DFT results

C6Si5Ta in P3m1 by vdW-DF3-opt1 → N(E) within ~0.4 eV of E_F 0.180 states/eV per atom
ordered Nb3Te0.5Se0.5 in Pm-3 by HSE12s+SOC → N(E) within ~0.4 eV of E_F 0.457 states/eV per atom, shear modulus (VRH average) 96.30 GPa, Hill Young's modulus E_H 244.5 GPa, Γ-point frequency of the computational cell's topmost phonon branch 286.4 1/cm, ΔH_mix relative to Nb3Te (Pm-3n) and Nb3Se (Pm-3n) 18.13 meV per atom, VRH Poisson's ratio 0.269
Au2In5Sn3 in P1 by r2SCAN+SOC (remark: doubtful) → N(E) within ~0.4 eV of E_F 0.379 states/eV per atom
BMn2 in I4/mcm by AM05 → N(E) within ~0.4 eV of E_F 0.952 states/eV per atom
As3Sc6Se2Te in C2/m by DFT-r2SCAN → N(E) within ~0.4 eV of E_F 0.437 states/eV per atom
AlC4RuZr6 in P-6m2 by SCAN+rVV10 → N(E) within ~0.4 eV of E_F 0.344 states/eV per atom
Sn2PbGeSe8 in P2/m, +4.5% shear strain between [100] and [010] by HSE03 → N(E) within ~0.4 eV of E_F 0.433 states/eV per atom
fluorite-type NiSi2 by DFT (LDA) → N(E) within ~0.4 eV of E_F 0.275 states/eV per atom
HfSe8SnTa2 in C2/m by DFT (LDA) → N(E) within ~0.4 eV of E_F 0.345 states/eV per atom
Hf3Te2 in I4/mmm by DFT (LDA) → N(E) within ~0.4 eV of E_F 0.593 states/eV per atom
CrHfMo3Zr in R3m by DFT-r2SCAN → N(E) within ~0.4 eV of E_F 0.606 states/eV per atom, Γ-point frequency of the computational cell's topmost phonon branch 332.8 1/cm, ΔH_mix relative to HfZrCr4 (F-43m) and HfZrMo4 (F-43m) 14.59 meV per atom
PtRh in R-3m by BEEF-vdW → N(E) within ~0.4 eV of E_F 1.694 states/eV per atom